DFT results

Task: estimate the DFT-r2SCAN result for CdZnSe2 (P-4m2, #115).
Answer: theoretical density 5.43 g/cc and decomposition energy ΔEd (compound minus competing phases) 15 meV per atom

Q: What does DFT-r2SCAN give for YAM (P21/c, #14)?
A: The theoretical density is 4.51 g/cc, the decomposition energy ΔEd (compound minus competing phases) is 20 meV per atom and the energy of cohesion is 6.98 eV per atom.
Experimentally, it has a density of 4.497 g/cm³ (ceramic, 99.5% dense, spark plasma sintered at 1800 C, Archimedes).

Q: What does r2SCAN+U+rVV10 give for Ge2MoO6 (C2/c, #15)?
A: The theoretical density is 4.79 g/cc and the decomposition energy ΔEd (compound minus competing phases) is 143 meV per atom.

Task: estimate the r2SCAN+U result for FeOBr (Pmmn).
Answer: theoretical density 4.47 g/cc and decomposition energy ΔEd (compound minus competing phases) 11 meV per atom

Q: What does r2SCAN+rVV10 give for AgMgGaSe3 (Cm, #8)?
A: The theoretical density is 4.84 g/cc, the decomposition energy ΔEd (compound minus competing phases) is 35 meV per atom and the energy of cohesion is 3.48 eV per atom.

Task: estimate the r2SCAN+rVV10 result for CdIn2SnP4 (I-42m, #121).
Answer: theoretical density 4.79 g/cc, decomposition energy ΔEd (compound minus competing phases) 0 meV per atom and energy of cohesion 3.29 eV per atom

Q: What does DFT-r2SCAN give for NaCl-type thorium mononitride?
A: The theoretical density is 11.83 g/cc, the decomposition energy ΔEd (compound minus competing phases) is -94 meV per atom, the energy of cohesion is 7.09 eV per atom and the density of states at the Fermi level is 0.51 per eV per atom.
Experimentally, it has a density of 11.9 g/cm³ and a cohesive energy of 1426 kJ/mol (heats of formation).

Q: What does r2SCAN+D4 give for Bi2Se2S (R-3m, #166)?
A: The theoretical density is 7.13 g/cc and the decomposition energy ΔEd (compound minus competing phases) is -2 meV per atom.

Q: What does DFT-r2SCAN give for Gd3ScO6 (Cmc21, #36)?
A: The theoretical density is 7.24 g/cc, the decomposition energy ΔEd (compound minus competing phases) is 58 meV per atom and the energy of cohesion is 7.01 eV per atom.

Task: estimate the r2SCAN+U result for CuVSbO6 (Pc, #7).
Answer: theoretical density 5.78 g/cc and decomposition energy ΔEd (compound minus competing phases) 77 meV per atom

Task: estimate the r2SCAN+U result for Li4CoMn3(PO4)4 (Pm, #6).
Answer: theoretical density 3.53 g/cc and decomposition energy ΔEd (compound minus competing phases) 2 meV per atom

Q: What does DFT-r2SCAN give for Cd5Se4S (P3m1, #156)?
A: The theoretical density is 5.37 g/cc, the decomposition energy ΔEd (compound minus competing phases) is 5 meV per atom and the energy of cohesion is 2.61 eV per atom.

Q: What does DFT-r2SCAN give for BiCd2O2(AsO4) (Cmc21, #36)?
A: The theoretical density is 7.09 g/cc, the decomposition energy ΔEd (compound minus competing phases) is -26 meV per atom and the energy of cohesion is 3.84 eV per atom.

Q: What does r2SCAN+rVV10 give for Ba2GeP2 (P21/c)?
A: The theoretical density is 4.62 g/cc, the decomposition energy ΔEd (compound minus competing phases) is -33 meV per atom and the energy of cohesion is 4.19 eV per atom.

Task: estimate the DFT-r2SCAN result for Ta2BS (P63/mmc, #194).
Answer: theoretical density 11.97 g/cc, decomposition energy ΔEd (compound minus competing phases) 20 meV per atom, energy of cohesion 7.17 eV per atom and density of states at the Fermi level 0.28 per eV per atom

Task: estimate the DFT-r2SCAN result for ZrMn2 (P63/mmc, #194).
Answer: theoretical density 6.70 g/cc, decomposition energy ΔEd (compound minus competing phases) -65 meV per atom, energy of cohesion 4.22 eV per atom and density of states at the Fermi level 0.49 per eV per atom